DFT results

Task: estimate the DFT (r2SCAN) result for anti-Ruddlesden–Popper Ca4As2O in I4/mmm.
Answer: density 3.42 g/cm³, energy above competing phases -51 meV/atom and cohesive energy 4.37 eV/atom

Task: estimate the DFT (PBE) result for cubic Cs2Pb2O3 in I2_13.
Answer: density 6.00 g/cm³, energy above competing phases -44 meV/atom and cohesive energy 3.61 eV/atom

Task: estimate the r2SCAN+rVV10 result for monoclinic K3Mo10O30 in C2/m.
Answer: density 4.36 g/cm³, energy above competing phases 5 meV/atom, cohesive energy 5.63 eV/atom and states at Fermi level 0.09 per eV per atom

Q: What does r2SCAN+U give for Li2Co2(SO4)3 in P1?
A: The density is 2.82 g/cm³ and the energy above competing phases is 43 meV/atom.

Q: What does DFT (r2SCAN) give for Pr4S5F2 in C2/m?
A: The density is 5.13 g/cm³ and the energy above competing phases is 150 meV/atom.

Q: What does r2SCAN+rVV10 give for SbB3O6 in C2?
A: The density is 3.89 g/cm³, the energy above competing phases is -23 meV/atom and the cohesive energy is 6.20 eV/atom.

Q: What does DFT (PBE) give for monoclinic CrFe5C2 in P2_1/m?
A: The density is 7.86 g/cm³, the energy above competing phases is 68 meV/atom, the cohesive energy is 5.51 eV/atom and the states at Fermi level is 0.87 per eV per atom.

Task: estimate the r2SCAN+U result for KFe2O4 in C2/m.
Answer: density 3.70 g/cm³ and energy above competing phases 67 meV/atom

Task: estimate the r2SCAN+U result for tetragonal MnTiO4 in I4_1md.
Answer: density 4.67 g/cm³ and energy above competing phases 22 meV/atom

Task: estimate the DFT (r2SCAN) result for LaUN2 in R-3m.
Answer: density 10.31 g/cm³, energy above competing phases -7 meV/atom, cohesive energy 6.33 eV/atom and states at Fermi level 0.43 per eV per atom

Task: estimate the r2SCAN+rVV10 result for monoclinic BaSrHf2Te6 in P2_1/m.
Answer: density 6.90 g/cm³ and cohesive energy 4.65 eV/atom

Q: What does DFT (PBE) give for cubic AgO in Pm-3n?
A: The density is 7.62 g/cm³, the energy above competing phases is 76 meV/atom, the cohesive energy is 2.85 eV/atom and the states at Fermi level is 0.80 per eV per atom.
When AgO (P21/c) is measured, the density is 7.5 g/cm³ (298 K).

Q: What does DFT (r2SCAN) give for monoclinic Na2BeGeO4 in Pc?
A: The density is 3.52 g/cm³, the energy above competing phases is 10 meV/atom and the cohesive energy is 4.85 eV/atom.

Q: What does r2SCAN+U+rVV10 give for orthorhombic CuVBr3 in Cmcm?
A: The density is 4.61 g/cm³.

Task: estimate the DFT (r2SCAN) result for monoclinic LiCu2F6 in C2.
Answer: density 4.53 g/cm³, energy above competing phases 14 meV/atom and cohesive energy 3.71 eV/atom

Q: What does DFT (PBE) give for kesterite Cu2ZnSiTe4?
A: The density is 5.55 g/cm³, the energy above competing phases is 6 meV/atom and the cohesive energy is 2.97 eV/atom.
Measurements on Cu2ZnSiTe4 (stannite, I-42m) find a density of 5.77 g/cm³ (300 K, X-ray).

Task: estimate the DFT (r2SCAN) result for orthorhombic UO2Cl2 in Pnma.
Answer: density 5.25 g/cm³, energy above competing phases -97 meV/atom and cohesive energy 5.37 eV/atom
In the lab, it shows a density of 5.4 g/cm³.

Q: What does r2SCAN+U give for Na2CrO3 in Cmcm?
A: The density is 2.83 g/cm³.

Task: estimate the r2SCAN+rVV10 result for monoclinic Na7Sb6S13 in C2/m.
Answer: density 3.76 g/cm³, energy above competing phases 52 meV/atom, cohesive energy 3.27 eV/atom and states at Fermi level 0.27 per eV per atom

Q: What does DFT (r2SCAN) give for rhombohedral CsYCd3Te5 in R3m?
A: The density is 5.33 g/cm³ and the cohesive energy is 2.93 eV/atom.

Task: estimate the r2SCAN+rVV10 result for monoclinic AcAuN in C2/m.
Answer: density 11.09 g/cm³, energy above competing phases 161 meV/atom, cohesive energy 4.97 eV/atom and states at Fermi level 0.11 per eV per atom

Task: estimate the r2SCAN+U result for triclinic CrReO4F2 in P1.
Answer: density 5.69 g/cm³

Q: What does r2SCAN+rVV10 give for cubic ZrCl in P-43m?
A: The density is 5.59 g/cm³, the energy above competing phases is 752 meV/atom, the cohesive energy is 4.48 eV/atom and the states at Fermi level is 0.84 per eV per atom.

Q: What does r2SCAN+U give for trigonal NiP2O6 in P-31m?
A: The density is 4.70 g/cm³.